1. InN3H9Cl3 (P-1): hybrid DFT (HSE06) computed band gap 5.49 eV
2. UScMg2O6 (R3): hybrid DFT (HSE06) computed band gap 4.02 eV
3. Sc2Ba2Sb2P (I4/mmm): r²SCAN+rVV10 computed band gap 0.00 eV
4. Ruddlesden–Popper Cs2SnI2Cl2 (I4/mmm): hybrid DFT (HSE06) computed band gap 2.02 eV [experiment: optical gap = 2.62 eV (powder, diffuse reflectance)]